HSE06 on r²SCAN geometries run on glassy InGaZnO4, O atom (bonded to 1 In and 3 Ga; 3.05 Å from the defect) at an O vacancy holding one H (charge -1; as H on metal; the missing O was bonded to 2 Ga and 1 Zn; nearest metals Zn at 1.6 Å, Ga at 1.8 Å, Ga at 1.9 Å, Zn at 3.2 Å and In at 3.3 Å) (remark: such values missed their lab check; a learned potential made the glass; it may ionize in a larger cell; metals trap two of the electrons, and in HSE06 such forms are almost never as stable as charge +1) finished: ¹⁷O quadrupole coupling constant (C_Q) = 3.22 MHz